First-principles data

r²SCAN+rVV10 gives Ba3HfS5 (I4/mcm, tetragonal) a nearest neighbours (Hf–S) of 2.35 Å and a nearest neighbours (Ba–S) of 3.07 Å.
r²SCAN+rVV10 gives Rb2NaUS4 (P2/m, monoclinic) a nearest neighbours (U–S) of 2.53 Å, a nearest neighbours (Na–S) of 2.86 Å and a nearest neighbours (Rb–S) of 3.21 Å.
r²SCAN+rVV10 predicts that C14H19N2O2 (Cc) has a nearest neighbours (H–N) of 1.02 Å, a nearest neighbours (C–H) of 1.08 Å, a nearest neighbours (C–O) of 1.23 Å, a nearest neighbours (O–N) of 1.27 Å, a nearest neighbours (C–N) of 1.36 Å and a nearest neighbours (C–C) of 1.39 Å.
r2SCAN predicts that LaTiTeO6 (P312, trigonal) has a nearest neighbours (Ti–O) of 1.99 Å, a nearest neighbours (Te–O) of 2.01 Å and a nearest neighbours (La–O) of 2.46 Å.
r2SCAN predicts that Ag3Au2In (C2/c, monoclinic) has a nearest neighbours (Ag–Ag) of 2.70 Å, a nearest neighbours (Ag–In) of 2.73 Å and a nearest neighbours (Au–Au) of 2.83 Å.
r²SCAN+U predicts that LiAgPuF6 (P-31c) has a nearest neighbours (Li–F) of 2.04 Å, a nearest neighbours (Pu–F) of 2.17 Å and a nearest neighbours (Ag–F) of 2.45 Å.
r2SCAN predicts that Ba3Ca12Mg (P4/mmm, tetragonal) has a nearest neighbours (Ca–Ca) of 3.61 Å, a nearest neighbours (Ca–Mg) of 3.61 Å and a nearest neighbours (Ba–Ca) of 3.99 Å.
r2SCAN predicts that Sr2CuIn (Amm2, orthorhombic) has a nearest neighbours (Cu–In) of 2.61 Å, a nearest neighbours (Sr–In) of 3.35 Å and a nearest neighbours (Sr–Cu) of 3.38 Å.
r2SCAN predicts that Eu2IrGa3 (P63/mmc, hexagonal) has a nearest neighbours (Ir–Ga) of 2.66 Å and a nearest neighbours (Eu–Ga) of 3.12 Å.
r²SCAN+rVV10 gives Rb3GaSe3 (C2/m, monoclinic) a nearest neighbours (Ga–Se) of 2.37 Å and a nearest neighbours (Rb–Se) of 3.29 Å.
r2SCAN predicts that Sr3PdAg (P21/c, monoclinic) has a nearest neighbours (Ag–Ag) of 2.82 Å, a nearest neighbours (Pd–Pd) of 2.87 Å, a nearest neighbours (Sr–Pd) of 3.13 Å and a nearest neighbours (Sr–Ag) of 3.16 Å.
r2SCAN gives LaCoAl (Pnma, orthorhombic) a nearest neighbours (Co–Al) of 2.48 Å and a nearest neighbours (La–Co) of 2.88 Å.